DFT results

AlCoRuTa [P4mm, No. 99], ε<sub>biax</sub> = -0.75% in the (001) plane | WC | electronic DOS in a window of about ±0.2 eV centered on the Fermi energy: 0.610 states/eV per atom | mean magnitude of the group velocity on the Fermi surface: 3.187 10⁵ m/s
Ag3Cu3Sn2 [Pm], +2% uniaxial strain along [001] | PBEsol | electronic DOS in a window of about ±0.2 eV centered on the Fermi energy: 0.280 states/eV per atom
S<sub>2</sub>Se<sub>2</sub>SnTa [P3m1, No. 156] | r2SCAN | electronic DOS in a window of about ±0.2 eV centered on the Fermi energy: 0.330 states/eV per atom
molybdenum (Mo) | PBE | electronic DOS in a window of about ±0.2 eV centered on the Fermi energy: 0.632 states/eV per atom | mean magnitude of the group velocity on the Fermi surface: 7.822 10⁵ m/s
C<sub>3</sub>ScZr<sub>2</sub> [I4/mmm, No. 139], ε<sub>biax</sub> = +1.5% in the (110) plane | PBE | electronic DOS in a window of about ±0.2 eV centered on the Fermi energy: 0.330 states/eV per atom
PtPdAuCd [P2/m], -1.5% biaxial strain in the (001) plane | PW91 | electronic DOS in a window of about ±0.2 eV centered on the Fermi energy: 0.465 states/eV per atom | mean magnitude of the group velocity on the Fermi surface: 6.168 10⁵ m/s
rock-salt NbC [Fm-3m] | PBE | electronic DOS in a window of about ±0.2 eV centered on the Fermi energy: 0.372 states/eV per atom
nickel (Ni) | PBEsol | electronic DOS in a window of about ±0.2 eV centered on the Fermi energy: 1.634 states/eV per atom | mean magnitude of the group velocity on the Fermi surface: 2.912 10⁵ m/s | electron spin polarization in an energy window around E<sub>F</sub>: -79.17 % | Voigt–Reuss–Hill shear modulus: 110.4 GPa | E<sub>Hill</sub>: 285.7 GPa | second-order elastic constant C<sub>11</sub>: 322.6 GPa [experimental value: shear modulus 80 GPa, Young's modulus 207 GPa (bulk), C11 261 GPa]
B2 CoFe | PBEsol | electronic DOS in a window of about ±0.2 eV centered on the Fermi energy: 0.709 states/eV per atom | electron spin polarization in an energy window around E<sub>F</sub>: -58.45 % | maximum spin magnetic moment on a single atom: 2.799 μ_B [experimental value: ordered moment 2.9 μB (for Fe)]
NiFePBr, sheet, +1.6% uniaxial strain in its plane, at right angles to a shortest lattice vector | PBEsol | electronic DOS in a window of about ±0.2 eV centered on the Fermi energy: 0.633 states/eV per atom | strain energy: 1.680 meV atom⁻¹ | uniaxial stress as force per unit width (positive for tension): 1.026 N/m
Ca<sub>2</sub>CrO<sub>6</sub>Ti [P4/mmm, No. 123] | PBEsol | electronic DOS in a window of about ±0.2 eV centered on the Fermi energy: 0.304 states/eV per atom | electron spin polarization in an energy window around E<sub>F</sub>: 98.04 % | maximum spin magnetic moment on a single atom: 1.732 μ_B
Zr2MoN3 [P-3m1] | PBE | electronic DOS in a window of about ±0.2 eV centered on the Fermi energy: 0.494 states/eV per atom
CuIr [Pm-3m, No. 221] | PBEsol (remark: doubtful) | electronic DOS in a window of about ±0.2 eV centered on the Fermi energy: 1.542 states/eV per atom | maximum spin magnetic moment on a single atom: 0.421 μ_B
InPb [Pm-3m, No. 221] | PBEsol+SOC | electronic DOS in a window of about ±0.2 eV centered on the Fermi energy: 0.471 states/eV per atom | mean magnitude of the group velocity on the Fermi surface: 12.16 10⁵ m/s
Co<sub>3</sub>RuSi<sub>4</sub> [R3, No. 146] | PBE | electronic DOS in a window of about ±0.2 eV centered on the Fermi energy: 0.545 states/eV per atom | electron spin polarization in an energy window around E<sub>F</sub>: -50.63 % | maximum spin magnetic moment on a single atom: 0.281 μ_B
N<sub>4</sub>Nb<sub>3</sub>Ta [P-6m2, No. 187], uniaxial strain ∥ [0001]: -1.5% | PBEsol | electronic DOS in a window of about ±0.2 eV centered on the Fermi energy: 0.104 states/eV per atom | strain energy: 6.125 meV atom⁻¹ | longitudinal stress in uniaxial tension (+) or compression (−): -11.98 GPa